monoclinic ZnBe2Se3 (Cc), Se vacancy, 4a site at x = 0.14, y = 0.1, z = 0.39, growth conditions giving the lowest defect formation energy by r2SCAN with HSE06 band edges (remark: further charges may be stable) → formation energy E_f of the defect with charge +2 for a Fermi level at the top of the valence band -0.23 eV, formation energy E_f of the defect with charge +1 for a Fermi level at the top of the valence band 1.31 eV, formation energy E_f of the defect with charge 0 for a Fermi level at the top of the valence band 2.23 eV, formation energy E_f of the defect with charge -1 for a Fermi level at the top of the valence band 5.11 eV, formation energy E_f of the defect with charge -2 for a Fermi level at the top of the valence band 7.95 eV, formation energy E_f of the defect with charge -3 for a Fermi level at the top of the valence band 12.07 eV
TiCuGe2 (P4/nmm), (112) surface, ending in Ge over Ti2Cu2Ge2 by r2SCAN → shift of the outer Ge atoms toward the vacuum, relative to the slab midplane 0.07 angstrom
orthorhombic Mg2CdSeS2 (Cmc2_1), Mg vacancy by r2SCAN+rVV10 with HSE06 band edges (remark: further charges may be stable) → zero-phonon energy for electron capture at a centre of charge -1 1.48 eV, Franck–Condon relaxation energy on electron trapping by the -1 charge state 0.55 eV, average phonon energy for electron capture in charge state -1 24 meV, Huang–Rhys factor (lower bound) for electron capture in the -1 charge state 23.5, classical energy barrier to non-radiative electron capture by the defect in charge state -1 0.39 eV, vertical emission energy for radiative electron capture by the -1 state 0.93 eV
triclinic RuMo2S4(100) (P-1), S-terminated, with MoS beneath by r2SCAN → half the trace of the surface stress tensor (tensile positive) 0.1 N/m
K2MnP2S6 (P21/c), (010) surface, ending in K over S, from the bulk band edges by HSE06 → IP 5.12 eV
triclinic Cu3Cr4(PO4)6(01-1) (P-1), O-terminated, with half a plane of O, Cu and PO2 beneath, from the bulk band edges by HSE06 → electron affinity 4.48 eV
Fe3Ge (Fm-3m), (100) surface, ending in half a plane of Fe over FeGe by r2SCAN → γ_surf 1.90 J/m2
monoclinic vanadyl selenite (P2_1/c), O_Se + Se_O antisite pair, charge: 0 by r2SCAN+U (remark: ends as another defect, in which an exchanged atom lies far from the site that it was given) → antisite pair formation energy (nearby sites) 4.90 eV
orthorhombic Cu2ZnSiTe2Se2(111) (Fmm2), terminated by half a plane of Zn, with Se beneath and, on the other side, terminated by half a plane of Zn, with Te beneath by r2SCAN → average surface energy 0.36 J/m2, mean surface stress (fxx + fyy)/2 (tension positive) 0.2 N/m
triclinic Tl3SbS4(1-10) (P-1), Tl-terminated, with Tl and S beneath, from the bulk band edges by r2SCAN+rVV10 → electron affinity 3.54 eV
Mn0.375Sn0.625S (Pnma), randomly mixed alloy by r2SCAN+rVV10 (remark: The cell didn't keep the structure that is given, since its atoms moved up to 1.2 Å from their sites and it was strained by 8%, so its values are those of a distorted form) → formation energy -0.64 eV atom⁻¹
C14 MgZn2(0001), Mg-terminated, with Zn beneath by r2SCAN → workfunction 3.98 eV
hexagonal lanthanum oxide (P-3m1), complex of a substitutional N impurity at the O site and a substitutional Y impurity at the La site by r2SCAN (remark: the host may rearrange around N_O–Y_La(+3); the host may rearrange around N_O(+3); N_O(+3) may not be converged) → binding energy (N_O⁺³ + Y_La⁰ → (N_O–Y_La)⁺³, energy released on pairing) 0.49 eV
Au2InGa (P21/m), (10-1) surface, ending in half a plane of Ga over Au by r2SCAN → shift of the outer Ga atoms toward the vacuum, relative to the slab midplane -0.13 angstrom
orthorhombic ordered Mg0.75Hg0.25Se(110) (Pmn2_1), HgSe-terminated, with MgSe beneath by r2SCAN+rVV10 → γ_surf 0.49 J/m2
monoclinic ruthenium tetraphosphide(010), P-terminated, with P and Ru beneath by r2SCAN → γ_surf 1.53 J/m2
ZrMnSi2 (Immm), neutral Zr vacancy, site 4i at 0 0 0.14, Zr-rich by r2SCAN → formation energy before geometry optimization 4.29 eV, total magnetic moment change ΔM 0.0 μ_B
K2SrP4O12 (I-4), K on Sr's site by DD-RSH-CAM (remark: further charges may be stable) → acceptor level (0/-1) above Ev 2.81 eV, acceptor level (0/-1) below Ec 7.90 eV
GdFeO3-type YTiO3(001), terminated by 2 O, with O beneath by r2SCAN → γ_surf 1.44 J/m2
tetragonal PbTe3(111) (P4/mmm), terminated by half a plane of PbTe, with 2 Te beneath by r2SCAN+rVV10 → half the trace of the surface stress tensor (tensile positive) 0.0 N/m
orthorhombic boron thiophosphate (I222), substitutional As impurity at the S site by HSE06 → donor level (+1/0) above Ev 0.89 eV, donor level (+1/0) below Ec 2.19 eV, acceptor level (0/-1) above Ev 2.19 eV, acceptor level (0/-1) below Ec 0.89 eV
rhombohedral Al8C3N4 (R-3m), dilute Te impurity by r2SCAN (remark: it replaces N; with a chemical potential of -3.26 eV for the replaced atom) → heat of solution ΔH_sol from the pure element 2.13 eV
gamma-boron, vacancy, at (0.33, 0.98, 0), Wyckoff 4g, synthesis conditions most conducive to this defect by r2SCAN with HSE06 band edges → formation energy E_f of the defect with charge +1 for a Fermi level at the top of the valence band 0.32 eV, formation energy E_f of the defect with charge 0 for a Fermi level at the top of the valence band 1.42 eV, formation energy E_f of the defect with charge -1 for a Fermi level at the top of the valence band 3.43 eV
cubic perovskite SrVO3 by r2SCAN+U → magnetic moment per atom 0.20 μ_B/atom
wurtz-stannite Cu2HgSiSe4, substitutional P impurity at the Si site by r2SCAN with HSE06 band edges → donor level (+1/0) above Ev 1.02 eV, donor level (+1/0) below Ec 0.02 eV
trigonal CaAl2Ge2(10-10) (P-3m1), terminated by half a plane of Ca, with AlGe beneath by r2SCAN → half the trace of the surface stress tensor (tensile positive) 0.0 N/m
monoclinic AgCdInSe3 (Cm), substitutional Y impurity at the Cd site, in the growth environment that most promotes this defect by r2SCAN+rVV10 with HSE06 band edges → formation energy E_f of the defect with charge +1 for a Fermi level at the top of the valence band 0.74 eV, formation energy E_f of the defect with charge 0 for a Fermi level at the top of the valence band 1.47 eV
CuScAs2O7 (C2), (001) surface, ending in half a plane of O over As, from the bulk band edges by r2SCAN → electron affinity 5.89 eV
diamond cubic silicon, complex of a substitutional C atom and a Cl interstitial by HSE06 (remark: the host may rearrange around C_Si–Cl_i(0)) → binding energy (neutral pair from neutral constituents, energy released on pairing) 0.53 eV
orthorhombic CdZn4Te4S (Imm2), substitutional F impurity at the Te site, 4d site at (0, 0.3, 0.3) by r2SCAN+rVV10 with HSE06 band edges → transition level (+1/-1) above Ev 1.29 eV, transition level (+1/-1) below Ec 0.73 eV
orthorhombic palladium iodate (Pbca), substitutional F impurity at the O site, 8c lattice site at (0.24, 0.72, 0.29) in reduced coordinates by r2SCAN+rVV10 with HSE06 band edges → number of unpaired electrons in the +1 charge state 0.00, number of unpaired electrons in the 0 charge state 1, number of unpaired electrons in the -1 charge state 0.00
tetragonal Sr4SnSe5(100) (I4), terminated by half a plane of SnSe, with SrSe beneath by r2SCAN+rVV10 → empty surface state depth below EC 0.14 eV, half the trace of the surface stress tensor (tensile positive) 0.4 N/m